Simulation summary

According to DFT-r2SCAN, LaCu6Zn6 (#71) has a bare Drude plasma energy of 4.41 eV, a minimum Drude plasma frequency over polarization directions of 4.10 eV, an energy of the lowest plasmon mode of 12.66 eV, a Q_LSP (−ε′/ε″) at 633 nm of 0.86, a solar absorptivity of the opaque material of 26 % and a VLT (10 nm film) of 28 %.

At the DFT-r2SCAN level, LaIr3Ga2 (#191) shows a bare Drude plasma energy of 5.50 eV, a minimum Drude plasma frequency over polarization directions of 3.49 eV, a Q_LSP (−ε′/ε″) at 633 nm of 0.34, a solar absorptivity of the opaque material of 36 %, a VLT (10 nm film) of 28 % and an avg. Im ε_inter for λ from 800 to 2500 nm of 38.

At the DFT-r2SCAN level, Hf2RuAl3 (R-3m) shows a bare Drude plasma energy of 4.03 eV, a minimum Drude plasma frequency over polarization directions of 3.84 eV, an energy of the lowest plasmon mode of 18.14 eV, a Q_LSP (−ε′/ε″) at 633 nm of 0.20, a solar absorptivity of the opaque material of 40 % and a VLT (10 nm film) of 27 %.

At the DFT-r2SCAN level, GdAg2In (#225) shows a bare Drude plasma energy of 4.47 eV, an energy of the lowest plasmon mode of 11.74 eV, a Q_LSP (−ε′/ε″) at 633 nm of 0.34, a solar absorptivity of the opaque material of 44 %, a VLT (10 nm film) of 34 % and an avg. Im ε_inter for λ from 800 to 2500 nm of 25.

According to DFT-r2SCAN, MgNiRh2 (#123) has a bare Drude plasma energy of 4.60 eV, an energy of the lowest plasmon mode of 15.95 eV, a Q_LSP (−ε′/ε″) at 633 nm of 0.66, a solar absorptivity of the opaque material of 28 %, a VLT (10 nm film) of 22 % and a hyperbolic window width of 0.00 eV.

At the DFT-r2SCAN level, Ti2Ni2Cu2GaAl (#115) shows a bare Drude plasma energy of 3.22 eV, an energy of the lowest plasmon mode of 15.76 eV, a solar absorptivity of the opaque material of 48 %, a VLT (10 nm film) of 29 %, a hyperbolic window width of 0.00 eV and an avg. Im ε_inter for λ from 800 to 2500 nm of 34.

According to DFT-r2SCAN, Ti5VCo4 (#123) has a bare Drude plasma energy of 3.38 eV, a minimum Drude plasma frequency over polarization directions of 2.28 eV, an energy of the lowest plasmon mode of 15.80 eV, a solar absorptivity of the opaque material of 46 %, a VLT (10 nm film) of 20 % and a hyperbolic window width of 0.00 eV.

At the DFT-r2SCAN level, SrHfPt (#129) shows a bare Drude plasma energy of 3.42 eV, a minimum Drude plasma frequency over polarization directions of 1.53 eV, an energy of the lowest plasmon mode of 12.07 eV, a solar absorptivity of the opaque material of 55 %, a VLT (10 nm film) of 33 % and a hyperbolic window width of 0.00 eV.

At the DFT-r2SCAN level, Y3Au4Al4 (#71) shows a bare Drude plasma energy of 4.54 eV, a minimum Drude plasma frequency over polarization directions of 3.42 eV, an energy of the lowest plasmon mode of 12.58 eV, a Q_LSP (−ε′/ε″) at 633 nm of 0.60, a solar absorptivity of the opaque material of 40 % and a VLT (10 nm film) of 46 %.

At the DFT-r2SCAN level, VWMn2 (#123) shows a bare Drude plasma energy of 5.31 eV, a minimum Drude plasma frequency over polarization directions of 4.92 eV, an energy of the lowest plasmon mode of 16.77 eV, a solar absorptivity of the opaque material of 42 %, a VLT (10 nm film) of 24 % and a hyperbolic window width of 0.00 eV.

According to DFT-r2SCAN, TiTaFe2 (#123) has a bare Drude plasma energy of 5.02 eV, an energy of the lowest plasmon mode of 16.94 eV, a solar absorptivity of the opaque material of 44 %, a VLT (10 nm film) of 19 %, a hyperbolic window width of 0.00 eV and an avg. Im ε_inter for λ from 800 to 2500 nm of 22.

According to DFT-r2SCAN, La2Ni3Ga6 (#189) has a bare Drude plasma energy of 3.45 eV, a minimum Drude plasma frequency over polarization directions of 2.89 eV, an energy of the lowest plasmon mode of 13.48 eV, a Q_LSP (−ε′/ε″) at 633 nm of 0.49, a solar absorptivity of the opaque material of 38 % and a VLT (10 nm film) of 35 %.

According to DFT-r2SCAN, ZrTa5Nb4 (#123) has a bare Drude plasma energy of 6.37 eV, a minimum Drude plasma frequency over polarization directions of 4.32 eV, an energy of the lowest plasmon mode of 13.46 eV, a Q_LSP (−ε′/ε″) at 633 nm of 0.47, a solar absorptivity of the opaque material of 32 % and a VLT (10 nm film) of 34 %.

At the DFT-r2SCAN level, La2Ni4Ge3Sb (#115) shows a bare Drude plasma energy of 4.09 eV, a minimum Drude plasma frequency over polarization directions of 3.01 eV, an energy of the lowest plasmon mode of 14.98 eV, a solar absorptivity of the opaque material of 46 %, a VLT (10 nm film) of 34 % and a hyperbolic window width of 0.00 eV.

According to DFT-r2SCAN, Sc2ZrPd4Ge4 (#71) has a bare Drude plasma energy of 3.07 eV, a minimum Drude plasma frequency over polarization directions of 2.50 eV, an energy of the lowest plasmon mode of 16.28 eV, a solar absorptivity of the opaque material of 47 %, a VLT (10 nm film) of 24 % and a hyperbolic window width of 0.00 eV.

At the DFT-r2SCAN level, Ca2Au15In2 (#166) shows a bare Drude plasma energy of 4.52 eV, a minimum Drude plasma frequency over polarization directions of 4.07 eV, a Q_LSP (−ε′/ε″) at 633 nm of 0.89, a solar absorptivity of the opaque material of 29 %, a VLT (10 nm film) of 35 % and a hyperbolic window width of 0.00 eV.